Computed values

| Formula | Case | Theory | Hirshfeld charge on P [e] | Hirshfeld charge on each isopropyl ligand [e] | Hirshfeld spin population ρ_spin(P) | Hirshfeld spin population on each isopropyl ligand |
|---|---|---|---|---|---|---|
| gaseous P(iPr)3⁺ | doublet, cation of: triisopropylphosphine | ωB97X-D3(BJ) | 0.43 | 0.18 | 0.71 | 0.10 |